- Rb3Sc3PaS8 (#166): r2SCAN+rVV10 average volume per atom 26 Å3/atom
- LaCePt2Sb2 (#156): r2SCAN+rVV10 average volume per atom 25 Å3/atom